We ran LAK on r²SCAN geometries on an O atom (bonded to 2 In and 2 Ga; 3.03 Å from the defect) at an O vacancy (charge 0; the missing O was bonded to 2 In and 2 Ga; nearest metals Ga at 1.8 Å, In at 1.8 Å, Ga at 2.2 Å, In at 2.8 Å and Ga at 3.5 Å) in amorphous In-Ga oxide (In:Ga = 1:2) (remark: such values missed their lab check; a learned potential made the glass; includes a lasting rearrangement of the glass) and found that its oxygen-17 quadrupolar coupling C_Q is -3.26 MHz.
We ran GGA-PBEsol on a 5-atom Ru cluster on α-cristobalite SiO2(101) with 4.9 single silanols per nm² (unreacted with the surface) (remark: the same calculation in r2SCAN+rVV10 missed its lab check; may include a change of the surface itself; rests on an intact structure that is metastable against reacting with the surface) and found that its energy of the heaped or upright form less the flat-lying form is -2.62 eV.
When CH3OH(ads) → CH2OH(ads) + H(ads) on the Ru(0001) surface is calculated with harmonic transition-state theory on optB88-vdW//rev-vdW-DF2 (remark: the same calculation in rev-vdW-DF2 missed its lab check on barriers), the log10 of the rate constant of the forward reaction in s⁻¹ at 200 °C is 5.3, the log10 of the rate constant of the forward reaction in s⁻¹ at 300 °C is 6.5, the log10 of the rate constant of the forward reaction in s⁻¹ at 400 °C is 7.3, the log₁₀(k_−1/s⁻¹), reverse step, per site with θ = 1 for each reacting adsorbate, T = 300 °C is 5.6 and the log10 of the reactive sticking probability at 300 °C is -3.1.
We ran PBE0-D3(BJ) on r²SCAN+rVV10 geometries on one N2 molecule in amorphous SiCN:H dielectric whose H atomic fraction is 39% (represented by Si36N22C28H54) (at one supercell's bottleneck, with a closest N–H contact of 2.20 Å and its centre 1.94 Å from the nearest atom of the empty host) (remark: not checked against measurements; the glass is a bond-switching model; a lower path may be missing) and found that its percolation barrier for permeation through the glass, measured from the free gas is 0.46 eV and its diffusion barrier (highest point on the lowest-barrier path through the glass, relative to the lowest-energy site) is 0.60 eV.
We ran HSE06 on r²SCAN geometries on an O atom (bonded to 3 In and 1 Zn; 3.88 Å from the defect) at interstitial H (charge -1; as H on metal; nearest metals Zn at 1.5 Å, In at 2.2 Å, Zn at 2.5 Å, In at 2.6 Å and Zn at 2.8 Å) in amorphous In-Zn oxide (In:Zn = 1:2) (remark: such values missed their lab check; a learned potential made the glass; usually not the lowest form at this charge; includes a lasting rearrangement of the glass) and found that its oxygen-17 quadrupolar coupling C_Q is 3.67 MHz.
When the gas-phase dissociative electron attachment e⁻ + MoPhF5 → MoPhF4 + F⁻ is calculated with B2GP-PLYP-D3(BJ)//ωB97X-D3(BJ) (remark: not checked against measurements), the 0 K thermochemical threshold energy is -0.33 eV.
We ran ωB97X-D3(BJ) on gaseous Ti(NMe2)3⁺ (singlet, cation of: tris(dimethylamido)titanium) and found that its distance from central Ti to ligand N is 1.834 Å and its θ_N-Ti-N is 113 deg.
When antipolar orthorhombic (Pbca) ZrO2 doped with 3.12 cat.% Sr, charge-compensated by oxygen vacancies on 1.56% of the O sites (coherent with the (111) plane of the polar phase at 0% biaxial strain, in its own most stable orientation, one SQS supercell (Zr31SrO63)) is calculated with r²SCAN+rVV10 (remark: not checked against measurements), the total energy relative to the ferroelectric orthorhombic (Pca2_1) film is -12.3 meV per formula unit.
We ran PBE0-D3(BJ) on r²SCAN+rVV10 geometries on the reaction Si-O + NH3 → Si-NH2 + H-O of one molecule with one Si-O bond in non-crystalline Si4O5N2 (for one representative 1.61 Å Si–O bond, attacked Si coordinated by 3 O and 1 N, leaving O by 2 Si, Si–O–Si angle 131°) (remark: barely checked against measurements; a learned potential made the glass; probably about 0.2 eV too low, to judge by coupled cluster on molecules; the attacked bond doesn't fully break) and found that its transition state energy E_TS (referenced to the free gas and pristine glass) is 1.71 eV and its activation barrier ΔE‡ referenced to the molecule's most stable precursor state at the bond is 1.76 eV.
When a shorted capacitor of wurtzite Ga0.67Sc0.33N (0001) between Pt(111) electrodes (8 cation planes thick, ordered alloy with zigzag chains of the rarer cation, fcc Pt strained to fit the film, abrupt single-domain model) is calculated with r²SCAN+rVV10 (remark: not checked against measurements), the mid-film out-of-plane polarization as a fraction of the bulk value is 101 %.
We ran a collision-limit estimate on ωB97M(2)//PBE0-D3(BJ) on the gas-phase reaction In(iBu)Cl2 → InCl2 + iBu (remark: not checked against measurements) and found that its maximum possible log10 k∞ at 200 °C, k∞ in s⁻¹ is -9.1, its maximum possible log10 k∞ at 300 °C, k∞ in s⁻¹ is -4.0 and its maximum possible log10 k∞ at 400 °C, k∞ in s⁻¹ is -0.4.
When a regular Hf-O bond near the interface of monoclinic HfO2(001) on amorphous SiO2 (0.3 Å into the monoclinic HfO2 from interface 1, total charge 0, reaction: Hf-O + NH3 → Hf-NH2 + H-O) is calculated with r²SCAN+rVV10 (remark: one path at one site in one model; not checked against measurements), the relative energy of the initial state (zero: separated neutral site and NH3 gas molecule) is -1.30 eV, the transition-state energy, E_TS, with the bare neutral site and NH3 in the gas phase as the energy zero is 0.94 eV and the E_FS relative to neutral site + NH3(g) is 0.20 eV.
When a single gas-phase pair of neutral Mg and Ru atoms (lowest-lying state found, measured from the free-atom dissociation limit) is calculated with scalar-relativistic CCSD(T) (remark: not checked against measurements), the two-body interaction energy at 0.7 Å separation is 346.9 eV, the two-body interaction energy at 0.8 Å separation is 220.8 eV, the two-body interaction energy at 0.9 Å separation is 142.1 eV, the two-body interaction energy at 1 Å separation is 91.09 eV, the two-body interaction energy at 1.1 Å separation is 58.06 eV and the two-body interaction energy at 1.2 Å separation is 37.15 eV.
When the gas-phase electron-impact dissociative ionization COCl2 + e⁻ → O⁺ + CCl2 + 2e⁻ is calculated with CCSD(T)//ωB97X-D3(BJ) (remark: not checked against measurements), the 0 K thermochemical threshold energy is 20.60 eV.
We ran LAK on r²SCAN geometries on an O atom (bonded to 3 In and 1 Zn at 2.11 to 2.21 Å) in In-Ga-Zn oxide (amorphous, 4:2:3 metal atomic ratio) (defect-free, melt-quenched sample 2) (remark: such values missed their lab check; a learned potential made the glass) and found that its oxygen-17 quadrupolar coupling C_Q is -3.20 MHz.
When CHNH* → CNH* + H* on N/Ti-terminated TiN(100) is calculated with r²SCAN+rVV10//rev-vdW-DF2 (remark: the same calculation in rev-vdW-DF2 missed its lab check), the activation energy from the adsorbed reactant is 1.39 eV.
When Pca2_1 Hf0.5Zr0.5O2:(Y,Ti) with 6.25% Y and 3.12% Ti on the cation sublattice and 1.56% charge-compensating V_O on the O sublattice (zero stress, one Zr15Hf14Y2TiO63 special quasirandom structure (SQS)) is calculated with r²SCAN+rVV10, the mean static dielectric constant at fixed strain is 24.3, the static dielectric constant along the long a axis at fixed strain is 20.5, the static dielectric constant along b at fixed strain is 24.9 and the static dielectric constant along the polar c axis at fixed strain is 27.4.
When an O atom (bonded to 3 In and 1 Ga at 1.98 to 2.34 Å) in a-InGaZnO4 cooled at a rate of 3 × 10¹² K/s (defect-free, melt-quenched sample 5) is calculated with r²SCAN (remark: such values missed their lab check; a learned potential made the glass), the oxygen-17 quadrupolar coupling C_Q is -2.76 MHz and the quadrupole asymmetry parameter η is 0.57.
We ran HSE06 ΔSCF on r²SCAN+rVV10 geometries on an N atom (in C9H24HfN3; bonded to 2 C and Hf; one of 3 alike) of the adsorbed product of the step Si-H* + Hf(NEtMe)4 → Si-Hf(NEtMe)3* + HNEtMe on H-terminated Si(111) (one H per top-layer Si atom) (surface concentration Γ = 0.87 nm⁻²) (remark: not checked against measurements; the product may have lower forms) and found that its N 1s binding energy shift vs. N bound to 2 C and Hf in gaseous TEMAH is 0.16 eV.
When the gas-phase dissociative ionization e⁻ + GeH(OMe) → Ge(OMe) + H⁺ + 2 e⁻ is calculated with r²SCAN-D4//ωB97X-D3(BJ) (remark: not checked against measurements), the 0 K thermochemical threshold energy is 16.44 eV.
When the anatase polymorph of TiO2 with substitution of 1 Ti by La and 1 O by Cl in every 8 formula units (stress-free monoclinic cell (Cm), most stable ordering examined, axes of the anatase prototype with a ≤ b, constant-strain values for one domain at 0 K) is calculated with r²SCAN+rVV10 with PBEsol's Born charges and ε∞ (remark: this method missed its lab check; the anatase cell is partly reconstructed; its symmetry isn't settled), the mean zero-frequency dielectric permittivity ε(0) is 26.3, the a-axis static dielectric constant is 33.9, the b-axis static k value is 22.3 and the ε_c(0) is 22.8.
We ran r²SCAN with HSE06 band edges on interstitial Ti in InAl7N8 (space group Cm) (an ordered alloy, with the pure elements as reservoirs) (remark: a lower state may be missing; an unsure finite-size correction; not checked against measurements) and found that its defect formation energy E^f for a mid-gap Fermi level is 3.51 eV and its energetically most favorable charge state, Fermi level halfway between VBM and CBM is 3 e.
When a Si atom (bonded to 4 Si at 2.32 to 2.39 Å; 2.5 Å from the defect's centre; 1.4 Å into the Si from the interface) at an O vacancy with added H (charge 0; spin moment 1 μB; 1.1 Å into the Si from the interface) in a stack of SiO2 on Si(001) (model 2) is calculated with HSE06 ΔSCF (remark: atoms' shifts narrowly missed their lab check; one small model of the interface; the mean of any spin-split line; the passivant doesn't stay bonded at the defect; the frozen core made Si's shifts 12% too large in test molecules), the Si 2p CLS vs. the average BE inside defect-free Si is -0.21 eV.
When the gas-phase dissociation Fe(CO)3(NMe3)⁺ → Fe(CO)2(NMe3)⁺ + CO is calculated with ωB97M-V//ωB97X-D3(BJ) (remark: not checked against measurements; far from the other functionals; a ground state's spin is unsure), the dissociation energy at 0 K is 0.96 eV.